compound	space group	system	theory	remark	result
Sr3Mg4Ge4	Immm	(121) surface	r²SCAN	-	surface energy γ 0.76 J/m²
CaSe2O6	P21/c	ion: Cu, by: interstitial, directions: 1	r2SCAN (on a learned potential's structures, which DFT didn't relax again where its forces were small, with any size correction from that potential's own relaxations)	-	copper interstitial migration energy along the most favorable pathway 0.655 eV
SrPd2Al9	I41/amd	-	r²SCAN	-	ρ_calc 4.33 g/cc; energy relative to the most stable decomposition products 22 meV/atom; E_coh per atom 3.96 eV per atom; electronic density of states at the Fermi level N(EF) 0.39 per eV per atom
CaGeO3	Cmcm, #63	-	py-sc-fermi, on r2SCAN's energies with HSE06's band edges	or less	log10 of the electron carrier density n (cm⁻³) at room temperature 0.00
Pt2Ge5	C2/c, #15	nitrogen interstitial (N_i)	r²SCAN	-	effective volume of one added nitrogen atom 14.1 Å3; difference in total cell magnetic moment (with minus without one interstitial N atom) 0.00 μ_B
TiW3 (112) surface	Immm, #71	-	r²SCAN	-	surface energy γ 3.09 J/m²
V15FeC8	Cm, #8	isolated Fe solute atom	r²SCAN	-	dissolution energy of the dopant 1.19 eV; enthalpy of solution of the dopant at saturation 1.25 eV; impurity relaxation volume Ω_rel -1.2 Å3; vacancy–solute binding energy Eb 0.72 eV
BaMn2P2	I4/mmm, #139	-	r²SCAN	-	ρ_calc 4.82 g/cc; energy relative to the most stable decomposition products -229 meV/atom; E_coh per atom 4.11 eV per atom